First-principles data

| Crystal | Space group | System | Theory | Remark | Result |
|---|---|---|---|---|---|
| 4H-silicon carbide | P6_3mc, #186 | interstitial Sb diffusion, path: the lowest for long-range travel within one plane, charge +3 | DFT-HSE06 | not checked against measurements | barrier height for migration 4.06 eV |
| Sc monovacancy on the mixed Al–Sc termination of L1_2-type Al3Sc(211) | - | ideal cut, lowest-energy termination | DFT-r2SCAN | this method missed its lab check on pure metals' adatoms | migration barrier along [01-1] 2.21 eV; total activation energy of diffusion (E_form + E_mig) in the [01-1] direction, stoichiometric crystal at 300 °C 2.85 eV; ΔE_mig (∥ [01-1], relative to lowest metastable state on path) 1.50 eV |
| diffusion of the Si self-interstitial in bulk C54 TiSi2 | - | - | DFT-r2SCAN | this method missed its lab check | migration energy (E_m) 0.06 eV |
| Y surface vacancy on CrB-structured YSi(001) with mixed Si–Y termination | - | ideal cut | RPBE | the same calculation in r2SCAN missed its lab check on pure metals' adatoms; a lower path may exist; this ideal face wouldn't be stable in equilibrium | E_m (⊥ [100]) 2.61 eV; sum of formation and migration energies for diffusion across [100], stoichiometric composition at 300 °C 3.54 eV |
| dinickel silicide | Pnma, #62 | V_NiV_Si | RPBE | the same calculation in r2SCAN missed its lab check on diffusion in compounds; a lower path may exist | energy barrier for migration in the a direction, E_m 0.89 eV; diffusion activation energy Q along the a axis, defect formation plus migration, stoichiometric composition at 300 °C 2.48 eV; migration barrier along the a axis relative to the lowest metastable state on the path 0.82 eV; activation energy for migration along [010] 0.91 eV; activation energy for diffusion along b (formation + migration), stoichiometric crystal at 300 °C 2.50 eV; b-direction migration barrier E_m (reference: lowest metastable intermediate on the path) 0.82 eV |
| niobium nitride | P-6m2, #187 | interstitial Co diffusion | DFT-r2SCAN | not checked against measurements | barrier to long-range 3D migration 3.68 eV; dissolution energy of Co at the rate-limiting saddle point (reference: bulk cobalt) 9.71 eV |
| wurtzite gallium nitride | P6_3mc, #186 | migration of the Hf(Ga)–v(Ga) pair, path: the lowest for long-range travel within one plane, charge -2 | DFT-r2SCAN | not checked against measurements | barrier height for migration 2.52 eV |
| Os vacancy on the Al-terminated (100) surface of CsCl-type OsAl | - | ideal cut, lowest-energy termination | DFT-r2SCAN | this method missed its lab check on pure metals' adatoms; uses lower magnetic states in which it wasn't relaxed | barrier height for migration 2.72 eV; E_a of diffusion, formation energy included, stoichiometric crystal at 300 °C 3.80 eV |
| hexagonal lanthanum oxide | P-3m1, #164 | migration of the Zr(La)–v(La) pair, path: the lowest for long-range travel within one plane, charge -2 | DFT-r2SCAN | not checked against measurements | barrier height for migration 1.81 eV |
| face-centered cubic rhodium | - | migration of the Cr(Rh)–v(Rh) pair, path: the lowest for long-range travel | RPBE | - | barrier height for migration 1.47 eV |
| molybdenum | Im-3m, #229 | vacancy-assisted W migration, on Mo's site, paired with a vacancy of Mo | optB86b-vdW on r²SCAN geometries | not checked against measurements | barrier to long-range 3D migration 1.42 eV; highest transition-state energy among the impurity hops, referenced to the ground-state impurity–vacancy complex 1.42 eV; solute–vacancy binding energy (positive = attractive) 0.00 eV |
| Si monovacancy on the Si termination of CsCl-type RuSi(111) | - | ideal cut, lowest-energy termination | DFT-r2SCAN | this method missed its lab check on pure metals' adatoms; this ideal face wouldn't be stable in equilibrium | barrier height for migration 0.53 eV; E_a of diffusion, formation energy included, stoichiometric crystal at 300 °C 2.27 eV |